Computed values

F⁻-mediated splitting of Ge(SiH3)(OH)F-SiH3 (SiGe model cluster) at its Ge–Si bond under aqueous conditions, 3 extra explicit H2O, [etchant] = 1 M, associative pathway by ωB97M-V/SMD//B3LYP-D4 (remark: this method missed its lab check; no saddle was found, so a constrained structure stands in for it) => relative electronic energy of TS1 (Ge–F bond forming, separated reactants = 0) -34.7 kJ/mol
bare Si(111), with adatoms and rest atoms (2×2), surface Si atom (bonded to 2 Si, and to O of the adsorbate; 0.3 Å above the adsorbate-free surface's top heavy atom) beside reacted MoO2Cl2 (split into ClMoO2 (on Si) and Cl (on Si)), coverage 0.65 per nm² by r2SCAN+rVV10 (remark: the real surface's full reconstruction is left out; other products may be lower) => d_min(Si–Si) 2.38 Å, largest bond length d(Si–Si) 2.51 Å, Si–O bond length to the adsorbate 1.66 Å
zinc-blende ZnS, interstitial Ag atom (Ag_i), each chemical potential set to the energy per atom of the pure element by rev-vdW-DF2 with HSE06 band edges (remark: a lower state may be missing; not checked against measurements) => energy of defect formation with the Fermi level at the gap centre 2.41 eV, defect charge state q (EF at midgap) 1 e
β-Si3N4 (space group P63/m), interstitial H atom adjacent to a vacancy on the N sublattice (H_i–V_N), N site, CN = 3 (Si), d_avg = 1.73 Å, M = 1 μB (q = +1), 0 μB (q = 0), metastable at q = 0 by HISS (remark: one charge is never the lowest (negative U); a lower electronic state was found; such values missed their lab check) => emission FWHM at 0 K for electron capture in charge state +1 0.64 eV